Calculations on HfTiZnIn (P4mm) (+1.2% biaxial strain in the (001) plane) with PET-OMAD-S (machine-learned potential) yield a volume of 18.0 Å³ per atom.

With PET-OMAD-S (machine-learned potential), we obtain for W2SiP (P4mm, No. 99) a bulk modulus of 233 GPa.

With HSE06, we obtain for KLiMg2As2 (P4mm) a calculated smallest direct gap of 1.856 eV.

Calculations on Ge4AsP3 (I4mm, No. 107) (at 6 gigapascals) with r²SCAN yield a density of states within about 0.2 eV of the Fermi level of 0.183 states/eV per atom.